Simulation summary

Ta5V in Cmmm, orthorhombic, under biaxial strain of +2.25% in the (010) plane, other dimensions fixed by HSE06 hybrid DFT -> density of states within about 0.2 eV of the Fermi level 1.051 states/eV per atom, energy relative to the unstrained cell 23.26 meV/atom, mean in-plane stress, positive in tension 9.092 GPa
InGa2AlAs4 in Pmm2, orthorhombic, under biaxial strain of +0.8% in the (100) plane by SevenNet-0 (machine-learned potential) -> energy relative to the unstrained cell 0.984 meV/atom, mean in-plane stress, positive in tension 0.778 GPa
RbK3Ag4Se4 in I4mm by PET-MAD-S 1.6 (machine-learned potential) -> bulk modulus 29 GPa
TiSe2I2 in C2/m, monoclinic, in the ZrSe2I2 lattice by HSE06+D3 -> lowest optical phonon at the zone centre (negative if imaginary) 42.71 cm⁻¹